Simulation summary

crystal, symmetry, system, method, remark, result
bare Nb(110), -, "ordered monolayer of the thiol C12H26S (R-SH → RS* + ½ H2, R = dodecyl)", rev-vdW-DF2, this kind of calculation missed its lab check, "packing density with the lowest energy per molecule (out of 3.72, 4.34 and 5.21) 4.34 molecules/nm²"
In-Ga-O in the amorphous phase (In:Ga at. ratio 1:5), -, "O atom (bonded to 3 Ga at 1.88 to 1.94 Å), defect-free, melt-quenched sample 7", LAK on r2SCAN geometries, such values missed their lab check; a learned potential made the glass, quadrupole coupling C_Q of ¹⁷O 4.59 MHz
diamond-cubic Ge, Fd-3m, "C on Ge's site next to C on Ge's site, net spin 1 μB at charge -1 and 0 μB at charge -2", HISS, the spin is unsure; the pair isn't bound at some charges; such values missed their lab check, emission width at 0 K (hole capture at charge -2) 0.14 eV
gas-phase dissociative ionization e⁻ + SnMe3(SMe) → SnMe3 + SMe⁺ (rearranged) + 2 e⁻, -, -, B2GP-PLYP-D3(BJ)//ωB97X-D3(BJ), not checked against measurements, thermochemical threshold energy at 0 K 11.00 eV
ScBr2 + SiBrCl3 abstraction channel of the gas-phase ScBr3 + SiCl3 reaction, -, -, ωB97X-D3(BJ), -, Si-Br distance (new bond in the second product) 2.18 Å; Si-Br Mayer bond order (new bond in the second product) 1.25; Hirshfeld charge on the Si in the second product 0.32 e
zinc-blende SiGe, F-43m, "Sb on Si's site next to a vacancy of Si, an ordered alloy, net spin 2 μB at charge -1 and 1 μB at charge -2", r2SCAN, the same atoms are lower as another defect; the spin is unsure; it has rearranged away from the named sites, mass-weighted displacement ΔQ between the charge states (-1/-2) 13.55 amu^½ Å; largest displacement of an atom between the charge states (-1/-2) 1.41 Å
formation of MoI* and NH* from Mo(NH)I* on the Mo/N-terminated (001) facet of β-phase Mo2N, -, -, rev-vdW-DF2, this method puts whole depositions too far uphill; the program warned about an electronic state, reaction energy (each species adsorbed separately) 0.49 eV
bilayer of GaSe-type In2SSe (S-In-In-Se from the bottom) on InSe in AbbA CbbC stacking, -, "stacking notation starts at the bottom, capitals mark anions, common in-plane lattice imposed on the layers", r2SCAN+rVV10, not checked against measurements, energy relative to AbbA BaaB stacking 2.02 meV per unit cell; interlayer spacing between the facing atomic planes 3.022 Å; electrostatic potential step (vacuum above minus below) 137.8 mV; interlayer shear mode of rigid layers 14.0 cm-1; interlayer breathing mode of rigid layers 22.7 cm-1; electron transfer from the lower layer to the upper 0.84 ×10¹² cm⁻²
transition state for the gas-phase protolysis reaction Ru(NH2)2F3 + NH3 → Ru(NH2)3F2 + HF, -, on the doublet surface, ωB97X-D3(BJ), -, H-F distance (forming bond) 1.10 Å; H-F Mayer bond order (forming bond) 0.56
1T-hafnium disulfide, #164, Pd(i), r2SCAN+rVV10, this charge state isn't settled, Bader charge of the Pd atom (defect charge +2) 0.57 e
amorphous Si3N4 slab bearing 4.3 NH2 and 4.3 NH per square nanometer of surface, -, "band of the rock of NH2 bonded to Si (4 modes per cell) at the reacting site after the step N-H* + SiMe3(NMe2) → N-SiMe3* + HNMe2, computational cell 1.2 nm² in area", PBEsol, "such values missed their lab check in r2SCAN+rVV10; one small patch, and a learned potential made the glass; the product may have lower forms", harmonic wavenumber (intensity-weighted mean) 909 cm-1
gaseous InH(OMe)2, -, name: hydridodimethoxoindium, G0W0@ωB97X-D3(BJ)//ωB97X-D3(BJ), not checked against measurements, "binding energy of occupied level 2 (counted from the highest, with levels of like energy grouped) 10.1 eV; binding energy of occupied level 3 (counted from the highest, with levels of like energy grouped) 10.3 eV; binding energy of occupied level 4 (counted from the highest, with levels of like energy grouped) 10.7 eV; binding energy of occupied level 5 (counted from the highest, with levels of like energy grouped) 12.8 eV; binding energy of occupied level 6 (counted from the highest, with levels of like energy grouped) 14.1 eV; binding energy of occupied level 7 (counted from the highest, with levels of like energy grouped) 14.5 eV"
interstitial Si near the interface of SiO2 on Si(001) (model 3), -, "1.0 Å into the amorphous SiO2 from interface 1, bonded to 3 O at charge +2, bonded to 1 H + 3 Si at charge 0, Fermi level at the VBM of Si, against Si", r2SCAN, one site in one model; the defect moves or rebonds away from this site; not checked against measurements, formation energy (charge +1) 2.49 eV
single O adatom on clean TaC(100), -, -, rev-vdW-DF2, not checked against measurements, adsorption energy from the free atom (negative if bound) -6.271 eV
Ga-Zn-O in the amorphous phase (Ga:Zn at. ratio 1:1), -, "O atom (bonded to 1 Ga and 3 Zn; 3.44 Å from the defect) at interstitial H (charge -1; as a hydroxyl; nearest metals Zn at 2.4 Å, Ga at 2.5 Å, Ga at 2.6 Å, Zn at 2.7 Å and Ga at 3.0 Å)", r2SCAN, "not checked against measurements; a learned potential made the glass; metals trap two of the electrons; includes a lasting rearrangement of the glass; without the cell's charged background, about 0.2 eV higher per unit of positive charge; with the core hole its sign may differ", initial-state O 1s binding-energy shift (relative to its element's mean in the defect-free film) 0.19 eV; initial-state O 1s binding-energy shift (relative to the same atom without the defect) 0.11 eV
wurtzite (B4) ZnO with a bare (10-10) surface, -, "surface Zn atom (bonded to 3 O, and to C of the adsorbate; level with the adsorbate-free surface's top heavy atom) beside the adsorbed product of the step AlMe3 → AlMe2* + Me*, areal coverage of 0.75 per square nanometer", HSE06 ΔSCF on r2SCAN+rVV10 geometries, "its lab check passed, but had no case like this; its calibration, in a metal, may not carry over; the product may have lower forms", "core-level Zn 2p3/2 binding energy (from the vacuum level of the adsorbate-free surface, calibrated to one measured line) 1027.02 eV"
"wz-AlN with Y on 25% of all cation sites, ordered into alternate cation layers along c", -, unstrained Al36Y12N48 supercell, HSE06 on r2SCAN+rVV10 geometries, this method missed its lab check, calculated band gap (counting any defect levels) 3.77 eV
cubic silicon, #227, "Si-site Ta impurity at the 30-degree Shockley partial dislocation, Burgers vector 1/6⟨112⟩, line along ⟨110⟩, glide plane (111), core structure: glide set, with its core atoms paired along the line, one defect per 15.4 Å of line", HSE06 on r2SCAN geometries, not checked against measurements, "most stable charge state (at the core, Fermi level at mid-gap) 1 e; most stable charge state (in the bulk, Fermi level at mid-gap) 0.00 e; transition level above the bulk valence band (+1/0, at the core) 0.65 eV; transition level above the bulk valence band (+1/0, in the bulk) 0.36 eV; transition level above the bulk valence band (0/-1, in the bulk) 0.81 eV"
the reaction Mo(CH2CHCH2)Cp(CO)2* → Mo(CH2CHCH2)Cp(CO)* + CO* on Mo(321) precovered with 1.8 (Cp) per nm², -, 1.67 nm² cell, RPBE//rev-vdW-DF2, the clean surface was searched harder than the layer, "energy of the transition state less that on the clean surface, both relative to the gas 1.16 eV"
"AlN(10-10), with one F on each top Al and one H on each top N", -, "Cl atom (bonded to Al of the surface; accepting an H bond from N) of reacted BCl3 (split into BCl2F (with F from the slab, with no bond to the surface) and Cl (on Al)), areal coverage of 1.08 per square nanometer", r2SCAN+rVV10, other products may be lower, bond length Cl-Al (to the surface) 2.12 Å; hydrogen-bond length from H to its acceptor (accepted from N) 2.56 Å; height above the adsorbate-free surface's top heavy atom 0.5 Å
an O vacancy with added 2 F near the interface of orthorhombic Hf0.5Zr0.5O2(100) on amorphous SiO2, -, 1.9 Å into the amorphous SiO2 from interface 1, HSE06, one site in one model; the defect moves or rebonds away from this site; a nearby site is lower; a lower state of another sort isn't counted; not checked against measurements, binding energy (positive if bound) relative to 2 separate atoms of interstitial F 5.9 Å into the amorphous SiO2 (Fermi level at the VBM of orthorhombic Hf0.5Zr0.5O2) 5.68 eV
"dehydrated a-SiO2 (strained, exposed Si sites, 1.4 free OH nm⁻²)", -, "surface O atom (bonded to 2 Si, and to Zr of the adsorbate; 0.6 Å below the adsorbate-free surface's top heavy atom) beside intact adsorbed ZrCp(NMe2)3, areal coverage of 0.69 per square nanometer", r2SCAN ΔSCF on r2SCAN+rVV10 geometries, "its lab check passed, but had no case like this; one small patch, and a learned potential made the glass; the surface is metastable, as it has a lower form; partly dissociated, with a bond stretched by over 18%; at best metastable, as a reacted form is lower", "core-level O 1s binding energy (from the vacuum level of the adsorbate-free surface, calibrated to one measured line) 537.07 eV; core-level O 1s binding-energy shift (relative to the substrate's own line) -1.10 eV; initial-state part of the O 1s shift (relative to the substrate's own line) -0.11 eV; final-state (screening) part of the O 1s shift (relative to the substrate's own line) -0.99 eV"
reaction of SiHCl3 with CH3SH to form SiCl3SCH3 and H2 in the gas phase, -, -, transition-state theory with Eckart tunneling on PW6B95-D3(BJ)//ωB97X-D3(BJ), the same calculation in ωB97M-V missed its lab check on rates, "log10 of the rate constant in cm³ molecule⁻¹ s⁻¹ (100 °C, high-pressure limit) -38.1; log10 of the rate constant in cm³ molecule⁻¹ s⁻¹ (200 °C, high-pressure limit) -33.2; log10 of the rate constant in cm³ molecule⁻¹ s⁻¹ (300 °C, high-pressure limit) -30.0; log10 of the rate constant in cm³ molecule⁻¹ s⁻¹ (400 °C, high-pressure limit) -27.6"
In-Ga-O in the amorphous phase (In:Ga at. ratio 2:1), -, "O atom (bonded to 2 In and 1 Ga; 3.42 Å from the defect) at interstitial H (charge -1; as a hydroxyl; nearest metals In at 2.6 Å, In at 2.6 Å, In at 2.8 Å, In at 2.9 Å and In at 3.3 Å)", LAK on r2SCAN geometries, "such values missed their lab check; a learned potential made the glass; metals trap two of the electrons, and in HSE06 such forms are almost never as stable as charge +1", quadrupole coupling C_Q of ¹⁷O 5.44 MHz